When an O vacancy holding one H in amorphous InGaZnO4 (charge -1, with H bonded to In at 1.83 Å, In at 2.15 Å, and 2.47 Å from the nearest O) is calculated with r²SCAN (remark: a learned potential made the glass; this method's wavenumbers just missed their lab check), the top harmonic frequency among the H vibrations is 1430 1/cm and the Bader atomic charge of H is -0.49 e.